Within RPBE//r²SCAN+rVV10, the reaction Zr* + 4 F* + 2 HCOOH(g) → Zr vacancy + ZrF2(HCOO)2(g) + 2 HF(g) at a top Zr atom (originally bonded to 6 F) on β-ZrF4(100) (1.54 nm² cell) (remark: r2SCAN+rVV10 missed its lab check on which materials etch) is found to have an overall reaction energy per atom removed of 1.53 eV.

Within rev-vdW-DF2, atomic C adsorbed on Ru(0001) precovered with 3.9 N per nm² (1.02 nm² cell) (remark: this method missed its lab check on clean surfaces; the layer rearranges into a higher form than its reference, and a lower one may exist; the search may have missed a lower arrangement of the layer) is found to have a formation energy (against CH4(g) and H2(g)) of 1.98 eV and a change in adsorption energy from the clean surface (positive if weaker) of 0.88 eV.

The reaction Si2Cl6 → Si(SiCl3)Cl2* + Cl* at a full inhibitor layer of (dimethylamino)trimethylsilane (bound by SiMe3(NMe2) → SiC5H14N* + ½ H2; 2.0 per nm²), less one molecule per cell, on clean W(110) surface (10 Pa gas pressure, 1.48 nm² cell) was studied in transition-state theory on optB88-vdW//r²SCAN+rVV10 (remark: not checked against measurements; an unconfirmed saddle; other bonds change too; with estimated vibrations), where its log10 of the reverse rate constant in s⁻¹ (400 °C) equals -0.6 and its log10 of the reaction probability per collision (400 °C) equals 0.0.

Mo_Al at the Σ5 (310)[001] STGB of CsCl-type RuAl (most stable solute configuration, Γ = 1/0.84 atoms/nm²) was studied in DFT (r2SCAN), where its shortest Mo-Ru distance from the solute equals 2.54 Å, its shortest Mo-Al distance from the solute equals 2.84 Å, its Bader charge of the Mo solute equals 0.88 e and its Voronoi volume of the Mo solute equals 13.6 Å³.

Within r²SCAN+rVV10, acetic acid adsorbed on TiN(111), with a full layer of O in the places of the next N (coverage 1.08 per nm², intact) (remark: an idealized termination; at best metastable, as a reacted form is lower in r2SCAN+rVV10; a bond of the surface opens) is found to have a shortest bond from adsorbate O to surface Ti of 1.99 Å, a shortest hydrogen bond (O-H···O, from the adsorbate's H to the acceptor) of 1.58 Å, a largest change in C-O bond length on adsorption of -0.071 Å, a largest change in O-H bond length on adsorption of 0.054 Å and a largest change in C-C bond length on adsorption of -0.013 Å.

Ce-substituted Hf<sub>0.5</sub>Zr<sub>0.5</sub>O<sub>2</sub> with the tetragonal P42/nmc structure and an Ce cation fraction of 6.25% (Hf<sub>15</sub>Zr<sub>15</sub>Ce<sub>2</sub>O<sub>64</sub> SQS supercell, one configuration, matched to the polar phase's (001) plane at 0% biaxial strain, own lowest-energy orientation) was studied in r²SCAN+rVV10 (remark: this method missed its lab check), where its energy relative to the polar Pca21 film equals 47.3 meV per formula unit.

Ga on Si's site next to a vacancy of Si in diamond cubic Si (space group Fd-3m) (charge 0, spin 1/2, about Cs symmetry, nucleus: Si with 4 Si at 2.36 Å, 5.91 Å from the atom with the most spin, mean of 2 alike) was studied in r²SCAN on HSE06 geometries (remark: the isotropic part lacks core polarization), where its isotropic ²⁹Si hyperfine coupling a equals -12.7 MHz and its axial ²⁹Si hyperfine coupling b (A∥ = a + 2b) equals -1.99 MHz.

Within r²SCAN+rVV10, Pca2₁ HfO<sub>2</sub> with 6.25% Ce on the cation sites (Hf<sub>30</sub>Ce<sub>2</sub>O<sub>64</sub> SQS supercell, one configuration, matched to the polar phase's (001) plane at -2% biaxial strain, own lowest-energy orientation) is found to have an effective coordination number of Ce of 6.6, a mean bond length of Ce of 2.258 Å, an effective coordination number of Hf of 6.8, a mean bond length of Hf of 2.132 Å, an effective coordination number of O of 3.4 and a mean bond length of O of 2.136 Å.

Within a collision-limit estimate on PBE0-D3(BJ), the gas-phase reaction TaCl4(dmae) → TaCl4 + dmae (dmae: 2-dimethylaminoethoxo) (remark: not checked against measurements) is found to have a log10 of an upper bound on the high-pressure rate constant in s⁻¹ (200 °C) of -27.2, a log10 of an upper bound on the high-pressure rate constant in s⁻¹ (300 °C) of -18.7 and a log10 of an upper bound on the high-pressure rate constant in s⁻¹ (400 °C) of -12.8.

Within DFT (r2SCAN), an In atom (bonded to 5 O; 3.88 Å from the defect) at an O vacancy holding one H (charge -1; as H on metal; the missing O was bonded to 1 In, 1 Ga and 1 Zn; nearest metals Ga at 1.4 Å, In at 1.8 Å, Zn at 2.2 Å, In at 3.2 Å and Zn at 3.3 Å) in amorphous In-Ga-Zn oxide (In:Ga:Zn = 4:2:3) (remark: not checked against measurements; a learned potential made the glass; it may ionize in a larger cell; metals trap two of the electrons, and in HSE06 such forms are almost never as stable as charge +1; without the cell's charged background, about 0.2 eV higher per unit of positive charge; with the core hole its sign may differ) is found to have an initial-state In 1s binding-energy shift (relative to its element's mean in the defect-free film) of 0.17 eV and an initial-state In 1s binding-energy shift (relative to the same atom without the defect) of -0.01 eV.

Within r²SCAN+rVV10, one Mn atom on free-standing pristine monolayer 1H-WSe2 (at the transition state for passing through) is found to have a distance from the sheet's mid-plane of 1.88 Å, a Bader charge of Mn of 0.70 e, a Hirshfeld moment of Mn of 3.45 μB, a net spin moment of 3 μB, a shortest Mn-Se distance of 2.27 Å and a shortest Mn-W distance of 2.35 Å.

Within ωB97M-V/C-PCM//B3LYP-D4 with no outer waters, the aqueous half-reaction [RuOF4(H2O)] + 2 H⁺ + 2 e⁻ ⇌ [RuF4(H2O)2] (remark: the same calculation in ωB97M-V/SMD missed its lab check) is found to have a standard reduction potential vs SHE of 1.97 V.

Within r²SCAN+rVV10, pseudomorphic Pd on Cu(110) (2 monolayers) is found to have a work function of 5.03 eV, a shortest distance from the first layer to substrate Cu of 2.57 Å, a Bader charge per atom of the first layer of -0.16 e, a magnitude of the top layer's Hirshfeld spin moment per atom of 0.00 μB and a top layer's d-band centre relative to the Fermi level of -1.81 eV.

a 6-atom Co cluster on α-cristobalite SiO2(101) with 4.9 F per nm² (lowest form found, unreacted with the surface) was studied in DFT-PBEsol (remark: the same calculation in r2SCAN+rVV10 missed its lab check; a cluster changed between flat and heaped in this method), where its binding energy per atom against isolated adatoms (positive if bound) equals 3.22 eV, its energy per atom relative to the bulk metal equals 2.44 eV and its binding energy per atom against free atoms (positive if bound) equals 3.38 eV.

Within r²SCAN+rVV10, the reaction [C5H7O2]* + MoCp2H2 → H* + [C5H7O2]MoH(C5H5)2 (MoCp2H2 = bis(cyclopentadienyl)dihydridomolybdenum) at a full inhibitor layer of acetylacetone (enol) (bound by Hacac + NH2* → C5H7O2* + NH3; 3.4 per nm²), less one molecule per cell, on amorphous Si3N4 with 4.3 NH2 and 4.3 NH per nm² (1.16 nm² cell) (remark: a spectator ligand has slipped on or left its metal; an unconfirmed saddle; one patch of a glass that a learned potential made; the slab has a lower form) is found to have a reacting Mo-O distance at the transition state of 2.36 Å, a reacting H-Si distance at the transition state of 2.15 Å, a reacting Mo-H distance at the transition state of 1.77 Å and a reacting O-Si distance at the transition state of 1.83 Å.

Within B2GP-PLYP-D3(BJ)//ωB97X-D3(BJ), gaseous HNO3 (name: nitric acid) (remark: not checked against measurements) is found to have an adiabatic ionization energy (the cation is in loosely held pieces) of 10.91 eV, an adiabatic electron affinity (the anion is much stretched) of 0.73 eV and an anion vertical detachment energy (the anion is much stretched) of 2.87 eV.

The reaction SiCl4 → SiCl3* + Cl* on amorphous Al<sub>2</sub>O<sub>3</sub> with 7.2 OH per 100 Å² of surface (10 Pa gas pressure, 1.11 nm² cell) was studied in transition-state theory on HSE06-D3(BJ)//r²SCAN+rVV10 (remark: r2SCAN+rVV10 missed its lab check on sticking probabilities; a higher saddle may lie on the way; a product has no bond to the surface, and might desorb; includes a surface proton's move; one patch of a glass that a learned potential made; other bonds change too; the product can fall back, so it assumes a further step that takes 1 s; the slab has a lower form; with estimated vibrations), where its log10 of the net rate per site in s⁻¹, ignoring competing reactions (150 °C) equals 2.1, its log10 of the net rate per site in s⁻¹, ignoring competing reactions (250 °C) equals -0.9, its log10 of the net rate per site in s⁻¹, ignoring competing reactions (350 °C) equals -2.9 and its log10 of the net rate per site in s⁻¹, ignoring competing reactions (450 °C) equals -4.3.

An O atom (bonded to 2 In and 1 Ga; 3.37 Å from the defect) at an O vacancy holding one H (charge -1; as H on metal; the missing O was bonded to 2 In and 1 Ga; nearest metals In at 1.4 Å, In at 1.9 Å, Ga at 2.2 Å, In at 3.4 Å and In at 3.4 Å) in amorphous In-Ga oxide (In:Ga = 2:1) was studied in LAK on r²SCAN geometries (remark: such values missed their lab check; a learned potential made the glass; metals trap two of the electrons, and in HSE06 such forms are almost never as stable as charge +1), where its quadrupole coupling C_Q of ¹⁷O equals 5.31 MHz.

the aqueous cleavage of the Si-H bond of SiH(SiH3)2-H (a cluster model of silicon) by NH2O⁻ (3 further explicit waters, etchant at 1 mol/L, associative path) was studied in LC-ωPBE-D3(BJ)/SMD//B3LYP-D4 (remark: this method missed its lab check; the change with temperature is unreliable), where its log10 of the Eyring rate per bond in s⁻¹ (80 °C, 1 mol/L of etchant) equals 0.3.

Within harmonic transition-state theory on r²SCAN+rVV10//rev-vdW-DF2, the reaction AlH(iPr-amd)* → AlH* + iPr-amd* on Al/Co-terminated CoAl(110) (iPr-amd: N,N'-diisopropylacetamidinate) (remark: the same calculation in rev-vdW-DF2 missed its lab check on barriers; a much lower path may exist; DFT didn't follow the whole path; the slab's lower magnetic state isn't used) is found to have a log10 of the forward rate constant in s⁻¹ (200 °C) of -16.2, a log10 of the forward rate constant in s⁻¹ (300 °C) of -11.6, a log10 of the forward rate constant in s⁻¹ (400 °C) of -8.4 and a log10 of the backward rate constant in s⁻¹ (300 °C, per site at unit coverages) of 0.7.

Within PBE0-D3(BJ)//ωB97X-D3(BJ), the gas-phase dissociative electron attachment e⁻ + SbF5 → SbF4 + F⁻ (remark: not checked against measurements) is found to have a thermochemical threshold energy at 0 K of 0.78 eV.

the aqueous cleavage of the In-O bond of In(OH)2(H2O)-OIn(OH)2(H2O) (a cluster model of In2O3) by HF with H3O⁺ (3 further explicit waters, etchant at 1 mol/L, its parts already together, an alternative to the lowest path found, a path on which the metal first binds the new group) was studied in r²SCAN-D4/SMD//B3LYP-D4 (remark: this method missed its lab check; the metal has fewer neighbors than in many solids, so may react far more easily than its film; the metal may hold too few waters; ωB97M-V's barriers on metals are below measured ones; forms with a further bridge, which can be much lower, were left out), where its Gibbs energy barrier at 25 °C (largest rise from the reactants or any minimum reached first) equals 66.8 kJ/mol.

the gas-phase dissociative ionization e⁻ + SnMe3I → SnMe3 + I⁺ + 2 e⁻ was studied in r²SCAN-D4//ωB97X-D3(BJ) (remark: not checked against measurements), where its thermochemical threshold energy at 0 K equals 13.39 eV.

Within HSE06 on r²SCAN geometries, an O atom (neighbours Ga at 1.86 Å (which has 4 O), Ga at 1.89 Å (5 O), In at 2.15 Å (4 O); 5.02 Å from the defect) at an O vacancy holding one H (charge 0; as H on metal; the missing O was bonded to 3 Ga; nearest metals Ga at 1.7 Å, Ga at 1.9 Å, Ga at 2.2 Å, In at 3.1 Å and Ga at 3.4 Å) in amorphous In-Ga-O with In:Ga = 1:5 (remark: a learned potential made the glass; this form is never the stable one in HSE06) is found to have a net s spin on the atom (in its PAW sphere) of 0.011 electrons and a net p spin on the atom (in its PAW sphere) of 0.064 electrons.